CaIrNiP2 (I-4m2)
functional: optB88-vdW
remark: without LO-TO splitting
highest phonon wavenumber at q = 0 (without LO–TO splitting): 352 cm-1

Sr6AlSb2 (P-62m)
functional: PET-OMat-S (machine-learned potential)
remark: without LO-TO splitting
highest phonon wavenumber at q = 0 (without LO–TO splitting): 191 cm-1

Au5Cu4Ge (P4/mmm)
functional: r2SCAN
remark: without LO-TO splitting
highest phonon wavenumber at q = 0 (without LO–TO splitting): 176 cm-1

SrGeSe3 (C2/m)
functional: PBEsol
remark: without LO-TO splitting
highest phonon wavenumber at q = 0 (without LO–TO splitting): 301 cm-1

SrCaGe (F-43m)
functional: PBEsol
remark: without LO-TO splitting
highest phonon wavenumber at q = 0 (without LO–TO splitting): 157 cm-1

BaCaFeN2 (C2/m)
functional: PBEsol
remark: not the ground state; without LO-TO splitting
highest phonon wavenumber at q = 0 (without LO–TO splitting): 678 cm-1

Ta3Nb2Fe (Cmmm)
functional: PBEsol
remark: without LO-TO splitting
highest phonon wavenumber at q = 0 (without LO–TO splitting): 237 cm-1

CaZnAsH (R-3m)
functional: PET-OMat-S (machine-learned potential)
remark: without LO-TO splitting
highest phonon wavenumber at q = 0 (without LO–TO splitting): 1252 cm-1